Calculated properties

At the DFT-PBE level, WZrS₄ (C2) shows a density of 3.748 g/cm³, a mean distance to the nearest neighbour of 2.312 Å, a lattice constant a of 11.94 Å, a lattice constant b of 11.77 Å, a lattice constant c of 11.74 Å and a β of the conventional cell of 120.0 °.

According to PBE+D3(BJ), NaLiNbS₂ (P3m1) has a density of 3.351 g/cm³, a mean distance to the nearest neighbour of 2.498 Å, a lattice constant a of 3.400 Å, a lattice constant c of 9.256 Å and a mean distance from the S site to its first shell of neighbours of 2.547 Å.

At the DFT-PBEsol level, manganese phosphide (MnP) (P6₃/mmc) (remark: not the ground state) shows a density of 5.988 g/cm³, a mean distance to the nearest neighbour of 2.285 Å, a lattice constant a of 3.181 Å, a lattice constant c of 5.436 Å and a mean distance from the P site to its 6 nearest neighbours of 2.285 Å. Measurements on MnP (Pnma) find a density of 5.776 g/cm³ (X-ray).

According to DFT-PBEsol, magnesium telluride (MgTe) (F-43m) has a density of 3.782 g/cm³, a mean distance to the nearest neighbour of 2.788 Å, a lattice constant a of 6.438 Å and a mean distance from the Mg site to its 4 nearest neighbours of 2.788 Å. Experimentally, it has a = 6.42 Å (zincblende). Experimentally, MgTe (wurtzite, P63mc) has a density of 3.85 g/cm³.

At the DFT-PBEsol level, Mn₂TiMoO₇ (Cm) shows a density of 4.236 g/cm³, a mean distance to the nearest neighbour of 1.849 Å, a lattice constant a of 6.448 Å, a lattice constant b of 8.733 Å, a lattice constant c of 5.203 Å and a β of the conventional cell of 101.9 °.

According to DFT-PBEsol, Ni₃Si₅P (P3m1) has a density of 4.856 g/cm³, a mean distance to the nearest neighbour of 2.329 Å, a lattice constant a of 3.808 Å, a lattice constant c of 9.460 Å and a mean distance from the P site to its 10 nearest neighbours of 2.585 Å.

At the DFT-PBE level, scandium nitride (ScN) (P6₃/mmc) (initial space group P-3m1) shows a density of 4.224 g/cm³, a mean distance to the nearest neighbour of 2.265 Å, a lattice constant a of 3.134 Å, a lattice constant c of 5.451 Å and a shortest distance from Sc to another atom of 2.265 Å. As measured, ScN (B1, Fm-3m) has a density of 4.21 g/cm³.

At the DFT-r2SCAN level, PbCdSSe (Pmm2) shows a density of 5.567 g/cm³, a mean distance to the nearest neighbour of 2.670 Å, a lattice constant a of 4.343 Å, a lattice constant b of 4.559 Å, a lattice constant c of 6.487 Å and a mean distance from the Cd site to its 4 nearest neighbours of 2.629 Å.